First-principles data

r²SCAN+rVV10 gives the reaction Si-CH3 + NH3 → Si-NH2 + CH4 of one molecule with one Si-CH3 bond in OSG network (SiCOH) of composition Si27C18O45H54 with 1.5 silicon atoms per CH3 group (molecule alongside one representative 1.83 Å linkage but not yet reacted, for attack on Si (linked to 3 O, 1 C) with C leaving (linked to 3 H, 1 Si, at 108°/111°/113° to the bond)) (remark: the glass is a bond-switching model) a distance from the attacked Si to the leaving C of 1.83 Å, a distance from the attacked Si to the molecule's N of 3.36 Å, a distance from the molecule's N to the transferred H of 1.02 Å and a distance from the leaving C to the transferred H of 3.59 Å.
r²SCAN+rVV10 gives the reaction Si-C + HF → Si-F + H-C of one molecule with one Si-C bond in H-free amorphous silicon oxycarbide with 9 at.% C (Si42C10O64 model) (at one 1.89 Å bond picked as typical, with the attacked Si bonded to 2 O and 2 C, and the leaving C to 4 Si at angles of 84°, 103° and 112° to the bond, with the molecule beside it, before it reacts) (remark: the glass is a bond-switching model) a distance from the attacked Si to the leaving C of 1.88 Å, a distance from the attacked Si to the molecule's F of 3.30 Å, a distance from the molecule's F to the transferred H of 0.95 Å and a distance from the leaving C to the transferred H of 3.92 Å.
r²SCAN+rVV10 gives the reaction Si-C + CH3OH → Si-OCH3 + H-C of one molecule with one Si-C bond in a-SiCN:H (39 at.% H, Si36N22C28H54) (once the molecule has reacted with one 1.89 Å bond taken as typical, where the attacked silicon was bonded to 3 N and 1 C and the departing carbon to 2 H and 2 Si, making angles of 107°, 110° and 115° with the bond) (remark: the glass is a bond-switching model) a distance from the attacked Si to the leaving C of 3.47 Å, a distance from the attacked Si to the molecule's O of 1.64 Å, a distance from the molecule's O to the transferred H of 2.35 Å and a distance from the leaving C to the transferred H of 1.09 Å.
r²SCAN+rVV10 gives the reaction Si-C + H2O → Si-OH + H-C of one molecule with one Si-C bond in carbon-bridged OSG (SiCOH) with bridging CH2:O = 1:3 (model Si32C16O48H32) (in the cleavage product of one 1.84 Å bond selected for a low-lying TS, attacked Si originally coordinated to 2 O and 2 C, departing C to 2 H and 2 Si at 105°, 113° and 122° relative to that bond) (remark: the glass is a bond-switching model) a distance from the attacked Si to the leaving C of 3.29 Å, a distance from the attacked Si to the molecule's O of 1.62 Å, a distance from the molecule's O to the transferred H of 2.44 Å and a distance from the leaving C to the transferred H of 1.09 Å.